Computed values

MoS4W (Pmma), 2 GPa | PBE+D3(BJ) | volume 16.8 Å3/atom
N6NbZr5 (P-3m1) | MACE-MPA-0 (machine-learned potential) | volume 12.0 Å3/atom